Calculations on Li₂YScO₄ (I-4m2) with r2SCANh yield an E_form of -3.2 eV atom⁻¹.
Calculations on double perovskite Y₂CoMnO₆ with r2SCAN+U+rVV10 yield an E_form of -2.9 eV atom⁻¹.